Computed values

Crystal & Space group & Functional & Electrons per atom (filled shells, Er 5d) & Band centre from the Fermi level (filled shells, Er 5d) [eV] & Electrons per atom (filled shells, Mn 3d) & Band centre from the Fermi level (filled shells, Mn 3d) [eV] & Electrons per atom (filled shells, Si 3p) & Band centre from the Fermi level (filled shells, Si 3p) [eV] \\
\hline
ErMnSi & Pnma & r2SCAN & 2.3 & -2.39 & 5.6 & -2.98 & 3.4 & -2.77 \\